When a neutral selenium-on-sulfur antisite (site 1 of 9) in a sheet of Mo3W2S9Se (calculated in a cell of 30 atoms) is calculated with DFT (PBEsol) (remark: doubtful), the electron affinity is 3.83 eV.

We ran rVV10 on a two-dimensional crystal of chromium disulfide (CrS2) (space group R3m) (4L) (remark: doubtful) and found that its electron affinity is 5.30 eV.

When the (001) surface of BaAg4As2 (space group P42/mnm) (4.3 Å film) is calculated with vdW-DF2, the electron affinity is 1.49 eV.

When the (010) facet of cesium metavanadate (CsVO3) (space group Pbcm) (6.1 Å thin film) is calculated with TASK, the electron affinity is 2.32 eV.

When the (110) facet of Sn4MnTe5 (space group I4) (13.8 Å thin film) is calculated with HSE06 hybrid DFT (remark: not the ground state), the electron affinity is 3.62 eV.

When the (100) facet of NiCuO2 (space group C2/m) (7.2 Å thin film) is calculated with r2SCAN meta-GGA (remark: doubtful), the electron affinity is 4.49 eV.

We ran DFT (PBEsol) on the (010) surface of CaAgSb (space group Pnma) (4.6 Å film) and found that its electron affinity is 3.46 eV.

We ran DFT-LDA on the neutral tellurium vacancy (site 5 of 6) in a sheet of Bi5SbSe3Te6 (calculated in a cell of 30 atoms) (remark: doubtful) and found that its electron affinity is 4.83 eV.

When the (100) surface of Ca2BeN2 (space group I4/mmm) (3.5 Å film) is calculated with HSE06 hybrid DFT, the electron affinity is 1.22 eV.

When the (100) facet of BiSrLi (space group Pnma) (16.2 Å thin film) is calculated with r2SCAN meta-GGA, the electron affinity is 3.00 eV.

When the (10-10) facet of VHf2N3 (space group P-3m1) (10.8 Å thin film) is calculated with HSE12+SOC (remark: doubtful), the electron affinity is 3.44 eV.

When the (11-20) facet of lithium indium diselenide (LiInSe2) (space group R-3m) (11.7 Å thin film) is calculated with HSE06 hybrid DFT, the electron affinity is 3.90 eV.

When the (010) facet of B3NPAs (space group Cm) (4.4 Å thin film) is calculated with r2SCAN meta-GGA, the electron affinity is 5.05 eV.

We ran HLE17 on the (100) surface of Ag3PSe4 (space group Pmn21) (3.9 Å film) and found that its electron affinity is 4.93 eV.

When the (11-20) surface of Rb4KH5 (space group R-3m) (4.1 Å film) is calculated with r2SCAN meta-GGA, the electron affinity is 0.57 eV.

When the (001) facet of MgK2H4 (space group I4/mmm) (13.4 Å thin film) is calculated with HSE06 hybrid DFT, the electron affinity is 0.70 eV.

When the (110) surface of AgBSe2 (space group I-42d) (4.0 Å film) is calculated with TM, the electron affinity is 3.66 eV.

We ran LDA+U+SOC on the (0001) surface of Li2NiO2 (space group P-3m1) (14.8 Å film) and found that its electron affinity is 1.22 eV.

We ran HSE12s on the (100) facet of TiNaK2OF5 (space group I4mm) (5.9 Å thin film) and found that its electron affinity is 1.47 eV.

We ran HSE06 hybrid DFT on the (001) facet of ordered Ge0.2Si0.8 (space group I41/amd) (hydrogen-terminated film, 6.8 Å thick) and found that its electron affinity is 3.30 eV.

We ran v2-sregTM on the (100) facet of CsPO2H2 (space group Pnma) (12.7 Å thin film) and found that its electron affinity is 0.66 eV.

We ran r²SCAN+D3(BJ) on the (010) facet of CuSbSe (space group Pnma) (6.1 Å thin film) and found that its electron affinity is 4.30 eV.

We ran DFT (PBEsol) on the (11-20) facet of PbMgSSe (space group P-6m2) (6.0 Å thin film) and found that its electron affinity is 4.43 eV.

When the (001) facet of potassium trichloride (KCl3) (space group P-1) (22.8 Å thin film) is calculated with DFT (PBEsol), the electron affinity is 4.71 eV.

When the (001) facet of Pb2RuSrO6 (space group P21/c) (4.1 Å thin film) is calculated with DFT (PBEsol), the electron affinity is 4.08 eV.

When the (11-20) facet of KClF2 (space group R-3m) (6.5 Å thin film) is calculated with r²SCAN+D3(BJ)-ATM, the electron affinity is 2.91 eV.

When a two-dimensional crystal of Sb6SeTe8 (space group C2/m) (1 monolayer) is calculated with r²SCAN+D3(BJ), the electron affinity is 4.24 eV.

We ran r2SCAN meta-GGA on the (10-11) facet of Cu2SrSe2 (space group P-3m1) (9.5 Å thin film) and found that its electron affinity is 2.50 eV.

We ran DFT (PBEsol) on the (11-20) surface of LiAuC2 (space group P-6m2) (16.9 Å film) and found that its electron affinity is 5.09 eV.

We ran mBEEF on the (001) facet of lead sesquioxide (Pb2O3) (space group Pnma) (11.7 Å thin film) (remark: doubtful: the cells may differ in a second way, such as a distortion that only some of them made, so their differences needn't come from the stated change) and found that its electron affinity is 4.01 eV.

When the (001) facet of WRh2O6 (space group P42/mnm) (4.5 Å thin film) is calculated with r2SCAN meta-GGA, the electron affinity is 4.85 eV.

We ran rVV10 on a two-dimensional crystal of ordered Sb2S0.5Te2.5 (space group C2/m) (1 monolayer) and found that its electron affinity is 4.55 eV.